| Formula | Symmetry | Theory | Alloy formation enthalpy from the C222 parent compounds Ga<sub>3</sub>P<sub>2</sub>As and In<sub>3</sub>P<sub>2</sub>As [meV/atom] |
|---|---|---|---|
| In2GaP2As | C2 | r²SCANh | 13.88 |